Computed values

crystal	case	functional	remark	result
isolated Sb⁰–Pb⁰ atom pair	best candidate found for the electronic ground state	scalar-relativistic r²SCAN	-	energy of the next electron configuration found above the lowest at 2.2 Å separation 0.62 eV; energy of the next electron configuration found above the lowest at 2.4 Å separation 0.09 eV
the aqueous cleavage of the Si-N bond of Si(NH2)3-N(SiH3)2 (a cluster model of silicon nitride) by H2SO4	3 further explicit waters, etchant at 1 mol/L, its parts already together, associative path	ωB97M-V/C-PCM//B3LYP-D4	this method missed its lab check	Gibbs energy change ΔG for forming the prereaction complex from the separated reactants at 25 °C -26.9 kJ mol⁻¹; activation free energy from the separated reactants to the first transition state (Si–O bond formation) at 25 °C -8.9 kJ mol⁻¹; ΔG(INT1, adduct) at 25 °C relative to separated reactants -34.1 kJ mol⁻¹; Gibbs free energy of the second intermediate (adduct) relative to the separated reactants at 25 °C -98.7 kJ mol⁻¹; relative Gibbs energy of the third transition state (hydrogen transfer, 25 °C, separated reactants = 0) -85.8 kJ mol⁻¹; Gibbs free energy change for forming the third intermediate (adduct) from the isolated reactants at 25 °C -82.5 kJ mol⁻¹
amorphous HfO2 with 6.7 OH/nm²	reaction O-[C5H13O2Si]* + HfCp(NMe2)3 → O-Hf(C5H5)(NMe2)2* + [C5H13O2Si]NMe2* (HfCp(NMe2)3 = (cyclopentadienyl)tris(dimethylamido)hafnium) at a full inhibitor layer of trimethoxy(propyl)silane (bound by Si(nPr)(OMe)3 + H* → SiC5H13O2* + CH4O; 2.5 per nm²), less one molecule per cell,, 1.19 nm² supercell, gas pressure 10 Pa	transition-state theory on rev-vdW-DF2//r²SCAN+rVV10	not checked against measurements; a higher saddle may lie on the way; an unconfirmed saddle; one patch of a glass that a learned potential made; with estimated vibrations	log10 k_fwd (k_fwd in s⁻¹, adsorbed reactant) at 250 °C -10.5
a rearranged form of amorphous InGaZnO4 with OH, after adsorbing 1.7 HF per nm²	1.16 nm² cell	r²SCAN+rVV10	a rebuilt layer, which a real surface needn't reach; one patch of a glass that a learned potential made	vacuum-referenced VBM of the slab's upper half -6.55 eV; LUMO level of the upper half of the slab relative to vacuum -4.25 eV
iPrOH adsorbed on bare cubic TaN(100), distorted	molecularly adsorbed at 0.65 per nm²	r²SCAN+rVV10	the thin slab distorts; the surface is metastable, as it has a lower form	substrate deformation energy E_def,sub 0.09 eV; deformation energy of the adsorbate 0.09 eV; interaction energy between the distorted adsorbate and distorted surface -1.54 eV; change in nonlocal dispersion energy on adsorption -0.36 eV
amorphous 4:2:3 indium-gallium-zinc oxide	O atom (bonded to 4 In at 2.15 to 2.36 Å), pristine, quenched model 5	r2SCAN	such values missed their lab check; a learned potential made the glass	¹⁷O C_Q 2.66 MHz; electric field gradient asymmetry parameter 0.37
amorphous SiO2 with 4.1 OH/nm²	reaction O-H* + GeCl4 → O-GeCl3* + HCl, slab cell with a surface area of 1.45 nm²	HSE06-D3(BJ)//r²SCAN+rVV10	r2SCAN+rVV10 missed its lab check on barriers; a higher saddle may lie on the way; one patch of a glass that a learned potential made; the adsorbed and transition states count from slightly different forms of the surface; the slab has a lower form	ΔE‡ (from the adsorbed state) 1.19 eV
Si(111), with one H on each top Si atom	etch step (*Si)GeI3 → *SiI + GeI2(g) (GeI2 leaving), 1.15 nm² cell	transition-state theory on RPBE//r²SCAN+rVV10	r2SCAN+rVV10 missed its lab check on barriers	log10 of the barrier-crossing rate constant in s⁻¹ at 25 °C -1.1; log10 of the barrier-crossing rate constant in s⁻¹ at 250 °C 4.8; log10 of the barrier-crossing rate constant in s⁻¹ at 600 °C 8.0